{"formula": "HfZrRuCo", "sg": "F-43m", "case": "(110) surface, 9.0 Å film", "xc": "PBEsol", "electronic DOS in a window of about ±0.2 eV centered on the Fermi energy [states/eV per atom]": 0.611, "maximum spin magnetic moment on a single atom [μ_B]": 0.000}